Calculated properties

## Zr5MnFe4 [P4/mmm]
r2SCAN results
maximum sphere-projected spin moment: 3.67 μB

## monoclinic intermetallic MgAg₄Ga₃ [C2/m]
r2SCAN results
shear modulus: 20.4 GPa
elastic modulus: 56.4 GPa
negative ratio of transverse to axial strain: 0.38
crystal density: 7.99 g/cm^3
modulus of hydrostatic compression: 80.2 GPa
universal anisotropy: 1.6

## Fe2RhPd [P4/mmm]
r2SCAN results
spontaneous magnetization: 1.69 T
DOS spin polarization at E_F: -72 %

## monoclinic LiEuTbS₃ (lithium europium terbium sulfide) [C2/m]
HSE06 results
remark: 4f levels left out
computed direct gap E_g^dir: 0.85 eV

## monoclinic FeCr₂Se₄ (iron chromium selenide) [C2/m]
r2SCAN results
electron effective mass for density of states calculations: 12 m₀
N_c at 300 K: 1e+21 cm^-3
energy separation to the next conduction band of the same spin: 0.00 eV
m_h: 1.4 m₀
m_dh*: 3.4 m₀
effective valence band density of states (300 K): 1.6e+20 cm^-3

## orthorhombic intermetallic V₂Fe₂Co [Cmcm]
r2SCAN results
closest Fe–Co contact distance: 2.48 Å
closest V–Fe contact distance: 2.48 Å

## orthorhombic intermetallic YPdAl₄ [Cmcm]
r2SCAN results
remark: metallic, and in good metals electrons carry most of the heat
B/G: 1.73
longitudinal wave velocity: 6.14 km s⁻¹
transverse elastic wave velocity v_t: 3.51 km s⁻¹
v_m: 3.90 km s⁻¹
θ_Debye: 441 K
κ_min: 1.1 W/m·K

## monoclinic K₂PmHoTe₄ (potassium promethium holmium telluride) [P2/m]
r2SCAN+rVV10 results
closest Ho–Te contact distance: 3.09 Å
closest Pm–Te contact distance: 3.15 Å
closest K–Te contact distance: 3.45 Å

## hexagonal FrAs₄O₆I [P6/mmm]
r2SCAN+rVV10 results
⟨q_Bader⟩(Fr): 0.93 e
⟨q_Bader⟩(As): 1.73 e
⟨q_Bader⟩(O): -1.21 e
⟨q_Bader⟩(I): -0.60 e

## monoclinic K₂LiU₂S₆ (potassium lithium uranium sulfide) [C2/m]
r2SCAN+rVV10 results
mean atomic volume: 27.3 Å3/atom

## tetragonal intermetallic MgMoRu₂ [P4/mmm]
r2SCAN results
compression modulus: 183 GPa

## monoclinic SrAcTcN₄ (strontium actinium technetium nitride) [P2₁/m]
r2SCAN results
compression modulus: 51 GPa

## orthorhombic intermetallic ZrTiIr [Pnma]
r2SCAN results
Drude plasma frequency: 2.84 eV
Fermi-surface rms average of v_F: 2.77 ×10⁵ m/s
interconnect figure of merit ρλ: 20.7 ×10⁻¹⁶ Ω m²
plasma frequency along the direction where it is lowest: 2.74 eV
maximum plasma energy ħω_p: 2.96 eV
ρλ along the most favorable axis: 19.3 ×10⁻¹⁶ Ω m²

## Y2Ir2Ge [C2/c], 193Ir Mössbauer spectrum
r2SCAN results
δ(Ir) relative to metallic Ir: 1.23 mm/s

## La3Ni8Cu [R3m]
r2SCAN results
Re(ε) at 633 nm: 0.62
optical dielectric constant (imaginary part, 633 nm): 23

## hexagonal Sc₃Mo₂Si₃ (scandium molybdenum silicide) [P6₃/mcm]
r2SCAN results
mean atomic volume: 16.8 Å3/atom

## Na4Sm3BiSe8 [R-3m]
HSE06 results
remark: 4f levels left out
computed band-gap energy: 2.76 eV

## Ba4As [Cm]
r2SCAN+rVV10 results
average atomic basin volume of barium from Bader analysis: 50.6 Å3
average atomic basin volume of arsenic from Bader analysis: 43.8 Å3

## tetragonal ordered Pt₃In₀.₅Ga₀.₅ [P4/mmm]
r2SCAN results
Re(ε) at 633 nm: 8.5
optical dielectric constant (imaginary part, 633 nm): 40

## orthorhombic copper cadmium germanium selenide [Pmn2₁]
GW (G0W0 from HSE06) results
Z(VBM): 0.75
renormalisation factor Z at the conduction-band minimum: 0.79

## rhombohedral Na₈UO₆ (sodium uranium oxide) [R3̄]
HSE06 results
computed band gap in the presence of spin-orbit coupling: 0.00 eV

## monoclinic LaAc(BO₃)₂ [C2/c]
r2SCAN results
E_form: -3.32 eV/atom

## hexagonal Nb₄ZnC₂S [P6̄m2]
r2SCAN results
sulfur electric field gradient (V_zz): 3.55 ×10²¹ V/m²
η_Q(S): 0.00
absolute value of the nuclear quadrupole coupling constant of sulfur: 5.95 MHz
max. NQR freq. (S): 2.98 MHz

## triclinic TlMo(AsO₄)₂ [P1̄]
r2SCAN+U results
magnetic moment per atom: 0.08 μ_B/atom